First-principles data

With DFT (PBEsol), we obtain for YNiSi (P-6m2) a calculated bandgap of 0.00 eV.

With r2SCAN+D4, we obtain for Bi₂Ti₂PoS₄ (P6̄m2, no. 187) (remark: the magnetic order is undecided) a net spin moment of 0.04 μB/atom.

With DFT (PBEsol), we obtain for CaHg2Zn3 (P6/mmm) a heat of formation of -0.21 eV per atom.

Calculations on NaLiTeO₄ (P2/m, no. 10) with DFT (r2SCAN) yield a theoretical density of 4.16 g/cm³, a formation energy with respect to competing phases of 50 meV/atom and a cohesive energy Ec of 3.90 eV per atom.